r²SCAN gives ZrTiPt2Si2 (space group P-4m2) (-4.5% biaxial strain in the (001) plane, other dimensions held) an energy relative to the unstrained cell of 97.93 meV/atom and a mean in-plane stress, positive in tension of -21.39 GPa. DFT-LDA predicts that yttrium pyrogermanate (Y2Ge2O7) (space group C2/m, #12) (+2% biaxial strain in the (001) plane) has an energy relative to the unstrained cell of 6.177 meV/atom and a mean in-plane stress, positive in tension of 3.660 GPa. GGA-PBEsol predicts that Ag3SO4F (space group P-43m) (-3% uniaxial strain along [110]) has an energy relative to the unstrained cell of 0.496 meV/atom and a uniaxial stress, positive in tension of -0.447 GPa. rVV10 predicts that ordered Hf0.5Zr0.5S1.5Se0.5 (space group Pm, #6) (-2% uniaxial strain along [001]) has an energy relative to the unstrained cell of 3.572 meV/atom and a uniaxial stress, positive in tension of -2.416 GPa. OFR2 predicts that LaAuSn (space group P63mc) (+2% biaxial strain in the (0001) plane) has an energy relative to the unstrained cell of 9.035 meV/atom and a mean in-plane stress, positive in tension of 2.766 GPa. BEEF-vdW predicts that CuAu-ordered copper indium sulfide (space group P-4m2, #115) (+1% biaxial strain in the (001) plane, other dimensions held) has an energy relative to the unstrained cell of 1.602 meV/atom and a mean in-plane stress, positive in tension of 1.263 GPa. r²SCAN gives Ge2O7ScY (space group C2, #5) (-1.6% biaxial strain in the (001) plane) an energy relative to the unstrained cell of 4.241 meV/atom and a mean in-plane stress, positive in tension of -3.276 GPa. r²SCAN gives Cu8NiPt (space group P4/m, #83) (+1.6% biaxial strain in the (001) plane) an energy relative to the unstrained cell of 2.375 meV/atom and a mean in-plane stress, positive in tension of 1.849 GPa. r²SCAN predicts that InAl3Sb2As2 (space group Cm) (+1.6% biaxial strain in the (010) plane) has an energy relative to the unstrained cell of 5.376 meV/atom and a mean in-plane stress, positive in tension of 1.937 GPa. PET-OMat-S (machine-learned potential) predicts that GaIrMg (space group I4mm, #107) (+2% biaxial strain in the (001) plane, other dimensions held) has an energy relative to the unstrained cell of 9.331 meV/atom and a mean in-plane stress, positive in tension of 4.684 GPa. DFT-LDA gives wurtz-stannite Cu2MgSe4Si (-2.4% uniaxial strain along [010]) (remark: doubtful: the cell isn't fully relaxed) an energy relative to the unstrained cell of 2.794 meV/atom and a uniaxial stress, positive in tension of -1.693 GPa. PET-OMAD-S (machine-learned potential) gives GaAl2BN4 (space group I-42m) (-3% biaxial strain in the (001) plane, other dimensions held) an energy relative to the unstrained cell of 28.55 meV/atom and a mean in-plane stress, positive in tension of -17.36 GPa. r2SCAN+D3(BJ) predicts that MgMoN2 (space group P63/mmc, #194) (+3% biaxial strain in the (10-10) plane) has an energy relative to the unstrained cell of 30.39 meV/atom and a mean in-plane stress, positive in tension of 16.12 GPa. r²SCAN predicts that Al2B2InN5 (space group Imm2, #44) (+3% uniaxial strain along [001], other dimensions held) has an energy relative to the unstrained cell of 11.53 meV/atom and a uniaxial stress, positive in tension of 13.22 GPa. GGA-PBEsol gives Bi12O20Sn (space group I23, #197) (-3.6% uniaxial strain along [111], other dimensions held) an energy relative to the unstrained cell of 6.469 meV/atom and a uniaxial stress, positive in tension of -3.690 GPa. r²SCAN gives As5In6N (space group P31m, #157) (+1% biaxial strain in the (10-10) plane) an energy relative to the unstrained cell of 1.856 meV/atom and a mean in-plane stress, positive in tension of 1.184 GPa. SevenNet-0 (machine-learned potential) predicts that ordered Mg0.4Cd0.6Se0.6Te0.4 (space group R3m, #160) (-3.6% uniaxial strain along [0001], other dimensions held) has an energy relative to the unstrained cell of 8.620 meV/atom and a uniaxial stress, positive in tension of -2.512 GPa. PET-MAD-S 1.6 (machine-learned potential) predicts that Be3S5SeZn3 (space group P3m1, #156) (+2% biaxial strain in the (0001) plane) has an energy relative to the unstrained cell of 7.189 meV/atom and a mean in-plane stress, positive in tension of 3.204 GPa. GGA-PBEsol gives In2Ga3P3As2 (space group R3m) (+0.5% biaxial strain in the (11-20) plane) an energy relative to the unstrained cell of 0.527 meV/atom and a mean in-plane stress, positive in tension of 0.722 GPa. PET-MAD-S 1.6 (machine-learned potential) gives Nb3Sb (space group Pm-3n) (-1.2% biaxial strain in the (110) plane) an energy relative to the unstrained cell of 4.642 meV/atom and a mean in-plane stress, positive in tension of -3.466 GPa. MACE-MPA-0 (machine-learned potential) gives AuCuIn4Sc6 (space group I4/mmm, #139) (+3% biaxial strain in the (001) plane) an energy relative to the unstrained cell of 5.252 meV/atom and a mean in-plane stress, positive in tension of 1.220 GPa. r²SCAN gives AlK3P2 (space group Ibam, #72) (+0.8% biaxial strain in the (001) plane) an energy relative to the unstrained cell of 0.534 meV/atom and a mean in-plane stress, positive in tension of 0.365 GPa. r2SCAN+D3(BJ)-ATM gives CaH6Mg2 (space group P4/mmm, #123) (+2.4% biaxial strain in the (110) plane, other dimensions held) an energy relative to the unstrained cell of 4.944 meV/atom and a mean in-plane stress, positive in tension of 2.718 GPa. r²SCAN gives Pd3Si2 (space group R-3m) (+2.4% biaxial strain in the (0001) plane) (remark: doubtful) an energy relative to the unstrained cell of 9.894 meV/atom. PET-OMAD-S (machine-learned potential) gives AlC2Ta3 MAX phase (+1.5% uniaxial strain along [0001]) an energy relative to the unstrained cell of 2.347 meV/atom and a uniaxial stress, positive in tension of 3.971 GPa. PET-OMAD-S (machine-learned potential) gives ordered Ga0.5Al0.5P (space group P-4m2, #115) (-0.5% biaxial strain in the (001) plane) an energy relative to the unstrained cell of 0.376 meV/atom and a mean in-plane stress, positive in tension of -0.597 GPa. MEAM (force field) gives D022 Pd3V (space group I4/mmm, #139) (+2% biaxial strain in the (001) plane, other dimensions held) an energy relative to the unstrained cell of 15.00 meV/atom and a mean in-plane stress, positive in tension of 7.857 GPa. PET-MAD-S 1.6 (machine-learned potential) predicts that Pb4S4SeSn (space group R-3m, #166) (+1% biaxial strain in the (0001) plane) has an energy relative to the unstrained cell of 1.176 meV/atom and a mean in-plane stress, positive in tension of 0.698 GPa. r²SCAN gives AlAsGa2P2 (space group P3m1, #156) (+3.6% biaxial strain in the (0001) plane) an energy relative to the unstrained cell of 30.07 meV/atom and a mean in-plane stress, positive in tension of 6.049 GPa. spline MEAM (force field) predicts that α-Ti (space group P63/mmc) (+1% biaxial strain in the (10-10) plane) has an energy relative to the unstrained cell of 1.846 meV/atom and a mean in-plane stress, positive in tension of 1.683 GPa. GFN1-xTB (tight binding) gives InGaAsP (space group P-4m2) (-0.75% uniaxial strain along [001]) an energy relative to the unstrained cell of 0.218 meV/atom and a uniaxial stress, positive in tension of -0.377 GPa. GGA-PBEsol predicts that ordered Hg0.25Zn0.75S0.5Se0.5 (space group Pm, #6) (+1% uniaxial strain along [100]) has an energy relative to the unstrained cell of 0.692 meV/atom and a uniaxial stress, positive in tension of 1.003 GPa.